## isolated neutral Rb–Ru atom pair, lowest state found, E(AB) − E(A) − E(B)
scalar-relativistic ωB97M-V results
remark: not checked against measurements
interatomic potential at 2.2 Å: 0.148 eV
interatomic potential at 2.4 Å: -0.404 eV
interatomic potential at 2.6 Å: -0.815 eV

## homonuclear pair of neutral rubidium atoms in isolation, lowest state found, E(AB) − E(A) − E(B)
scalar-relativistic ωB97M-V results
remark: not checked against measurements
interatomic potential at 1.3 Å: 72.60 eV
interatomic potential at 1.4 Å: 52.08 eV
interatomic potential at 1.5 Å: 37.70 eV
interatomic potential at 1.6 Å: 27.44 eV
interatomic potential at 1.8 Å: 14.60 eV
interatomic potential at 2 Å: 7.738 eV

## isolated neutral Ba–La atom pair, lowest state found, E(AB) − E(A) − E(B)
scalar-relativistic Hartree-Fock results
remark: not checked against measurements
interatomic potential at 2.4 Å: 3.491 eV
interatomic potential at 2.6 Å: 1.749 eV
interatomic potential at 2.8 Å: 0.841 eV

## isolated neutral He–Ti atom pair, lowest state found, E(AB) − E(A) − E(B)
scalar-relativistic LDA results
remark: not checked against measurements
interatomic potential at 1.2 Å: 4.724 eV
interatomic potential at 1.3 Å: 2.774 eV
interatomic potential at 1.4 Å: 1.524 eV
interatomic potential at 1.5 Å: 0.778 eV
interatomic potential at 1.6 Å: 0.352 eV
interatomic potential at 1.8 Å: 0.008 eV

## isolated neutral Fe–Hg atom pair, lowest state found, E(AB) − E(A) − E(B)
scalar-relativistic Hartree-Fock results
remark: not checked against measurements
interatomic potential at 1.4 Å: 37.24 eV
interatomic potential at 1.5 Å: 25.48 eV
interatomic potential at 1.6 Å: 17.64 eV
interatomic potential at 1.8 Å: 8.733 eV
interatomic potential at 2 Å: 4.482 eV
interatomic potential at 2.2 Å: 2.506 eV

## an isolated pair of neutral B and P atoms, lowest electronic state found, relative to the separate atoms
scalar-relativistic Hartree-Fock results
remark: not checked against measurements
interatomic potential at 1.3 Å: 3.966 eV
interatomic potential at 1.4 Å: 0.976 eV
interatomic potential at 1.5 Å: -0.722 eV

## an isolated pair of neutral B and Rb atoms, lowest electronic state found, relative to the separate atoms
scalar-relativistic LDA results
remark: not checked against measurements
interatomic potential at 0.9 Å: 67.73 eV
interatomic potential at 1 Å: 43.44 eV
interatomic potential at 1.1 Å: 27.89 eV
interatomic potential at 1.2 Å: 18.06 eV
interatomic potential at 1.3 Å: 11.84 eV
interatomic potential at 1.4 Å: 7.875 eV

## isolated neutral Si–Cu atom pair, lowest state found, E(AB) − E(A) − E(B)
scalar-relativistic Hartree-Fock results
remark: not checked against measurements
interatomic potential at 1.1 Å: 34.61 eV
interatomic potential at 1.2 Å: 22.27 eV
interatomic potential at 1.3 Å: 14.50 eV
interatomic potential at 1.4 Å: 9.429 eV
interatomic potential at 1.5 Å: 6.025 eV
interatomic potential at 1.6 Å: 3.711 eV

## isolated neutral Si–Rb atom pair, lowest state found, E(AB) − E(A) − E(B)
scalar-relativistic PBE0 results
remark: not checked against measurements
interatomic potential at 0.5 Å: 1071.1 eV
interatomic potential at 0.6 Å: 605.1 eV
interatomic potential at 0.7 Å: 365.1 eV
interatomic potential at 0.8 Å: 237.1 eV
interatomic potential at 0.9 Å: 161.7 eV
interatomic potential at 1 Å: 112.3 eV

## isolated neutral Zn–Sb atom pair, lowest state found, E(AB) − E(A) − E(B)
scalar-relativistic LDA results
remark: not checked against measurements
interatomic potential at 0.3 Å: 9348.1 eV
interatomic potential at 0.35 Å: 6271.1 eV
interatomic potential at 0.4 Å: 4407.4 eV
interatomic potential at 0.45 Å: 3138.9 eV
interatomic potential at 0.5 Å: 2232.1 eV
interatomic potential at 0.6 Å: 1208.9 eV

## isolated neutral Na–Re atom pair, lowest state found, E(AB) − E(A) − E(B)
scalar-relativistic r2SCAN results
remark: not checked against measurements
interatomic potential at 0.25 Å: 7864.4 eV
interatomic potential at 0.3 Å: 5011.5 eV
interatomic potential at 0.35 Å: 3337.5 eV
interatomic potential at 0.4 Å: 2316.9 eV
interatomic potential at 0.45 Å: 1656.8 eV
interatomic potential at 0.5 Å: 1204.4 eV

## isolated neutral P–Rb atom pair, lowest state found, E(AB) − E(A) − E(B)
scalar-relativistic PBE0 results
remark: not checked against measurements
interatomic potential at 0.5 Å: 1128.7 eV
interatomic potential at 0.6 Å: 635.1 eV
interatomic potential at 0.7 Å: 387.5 eV
interatomic potential at 0.8 Å: 254.0 eV
interatomic potential at 0.9 Å: 173.4 eV
interatomic potential at 1 Å: 117.5 eV

## isolated neutral Sc–In atom pair, lowest state found, E(AB) − E(A) − E(B)
scalar-relativistic LDA results
remark: not checked against measurements; the basis may hold a barely bound electron too tightly
interatomic potential at 0.25 Å: 10549.2 eV

## an isolated pair of neutral Ca and Rh atoms, lowest electronic state found, relative to the separate atoms
scalar-relativistic ωB97M-V results
remark: not checked against measurements
interatomic potential at 0.25 Å: 9397.6 eV
interatomic potential at 0.3 Å: 6268.5 eV
interatomic potential at 0.35 Å: 4245.7 eV
interatomic potential at 0.4 Å: 2955.6 eV
interatomic potential at 0.45 Å: 2128.2 eV
interatomic potential at 0.5 Å: 1570.9 eV

## isolated neutral O–Ar atom pair, lowest state found, E(AB) − E(A) − E(B)
scalar-relativistic LDA results
remark: not checked against measurements
interatomic potential at 1.4 Å: 1.438 eV
interatomic potential at 1.5 Å: 0.693 eV
interatomic potential at 1.6 Å: 0.400 eV
interatomic potential at 1.8 Å: 0.484 eV
interatomic potential at 2 Å: 0.252 eV
interatomic potential at 2.2 Å: -0.053 eV

## an isolated pair of neutral C and Zr atoms, lowest electronic state found, relative to the separate atoms
scalar-relativistic ωB97M-V results
remark: not checked against measurements
interatomic potential at 0.125 Å: 11120.5 eV
interatomic potential at 0.15 Å: 8024.4 eV
interatomic potential at 0.2 Å: 4683.2 eV
interatomic potential at 0.25 Å: 3037.7 eV
interatomic potential at 0.3 Å: 2034.4 eV
interatomic potential at 0.35 Å: 1393.3 eV

## isolated neutral Ar–Cs atom pair, lowest state found, E(AB) − E(A) − E(B)
scalar-relativistic r2SCAN results
remark: not checked against measurements
interatomic potential at 0.6 Å: 1004.8 eV
interatomic potential at 0.7 Å: 611.3 eV
interatomic potential at 0.8 Å: 399.9 eV
interatomic potential at 0.9 Å: 272.9 eV
interatomic potential at 1 Å: 191.4 eV
interatomic potential at 1.1 Å: 135.2 eV

## isolated neutral Sr–Y atom pair, lowest state found, E(AB) − E(A) − E(B)
scalar-relativistic MP2 results
remark: not checked against measurements; less sure, as one determinant describes the pair poorly
interatomic potential at 2 Å: 6.179 eV
interatomic potential at 2.2 Å: 3.762 eV
interatomic potential at 2.4 Å: 2.418 eV
interatomic potential at 2.6 Å: 1.743 eV
interatomic potential at 2.8 Å: 0.771 eV

## isolated neutral C–Ga atom pair, lowest state found, E(AB) − E(A) − E(B)
scalar-relativistic ωB97M-V results
remark: not checked against measurements
interatomic potential at 0.9 Å: 46.40 eV
interatomic potential at 1 Å: 29.17 eV
interatomic potential at 1.1 Å: 17.80 eV
interatomic potential at 1.2 Å: 10.26 eV
interatomic potential at 1.3 Å: 5.340 eV
interatomic potential at 1.4 Å: 2.215 eV

## an isolated pair of neutral Ar and Bi atoms, lowest electronic state found, relative to the separate atoms
scalar-relativistic ωB97M-V results
remark: not checked against measurements; lacks spin-orbit coupling, which matters here
interatomic potential at 1 Å: 193.8 eV
interatomic potential at 1.1 Å: 132.4 eV
interatomic potential at 1.2 Å: 91.67 eV
interatomic potential at 1.3 Å: 63.79 eV
interatomic potential at 1.4 Å: 44.45 eV
interatomic potential at 1.5 Å: 31.00 eV

## isolated neutral B–Os atom pair, lowest state found, E(AB) − E(A) − E(B)
scalar-relativistic PBE0 results
remark: not checked against measurements
interatomic potential at 0.2 Å: 6054.3 eV
interatomic potential at 0.25 Å: 3694.1 eV
interatomic potential at 0.3 Å: 2415.1 eV
interatomic potential at 0.35 Å: 1637.7 eV
interatomic potential at 0.4 Å: 1137.3 eV
interatomic potential at 0.45 Å: 809.0 eV

## isolated neutral Ti–Cs atom pair, lowest state found, E(AB) − E(A) − E(B)
scalar-relativistic ωB97M-V results
remark: not checked against measurements
interatomic potential at 0.7 Å: 646.2 eV
interatomic potential at 0.8 Å: 412.2 eV
interatomic potential at 0.9 Å: 275.0 eV
interatomic potential at 1 Å: 185.2 eV
interatomic potential at 1.1 Å: 123.7 eV
interatomic potential at 1.2 Å: 84.26 eV

## isolated neutral Ne–Se atom pair, lowest state found, E(AB) − E(A) − E(B)
scalar-relativistic LDA results
remark: not checked against measurements
interatomic potential at 1.6 Å: 3.519 eV
interatomic potential at 1.8 Å: 1.857 eV
interatomic potential at 2 Å: 1.157 eV
interatomic potential at 2.2 Å: 0.481 eV
interatomic potential at 2.4 Å: 0.169 eV
interatomic potential at 2.6 Å: 0.033 eV

## isolated neutral H–Mo atom pair, lowest state found, E(AB) − E(A) − E(B)
scalar-relativistic r2SCAN results
remark: not checked against measurements
interatomic potential at 0.6 Å: 63.32 eV
interatomic potential at 0.7 Å: 36.81 eV
interatomic potential at 0.8 Å: 21.68 eV
interatomic potential at 0.9 Å: 12.61 eV
interatomic potential at 1 Å: 6.941 eV
interatomic potential at 1.1 Å: 3.298 eV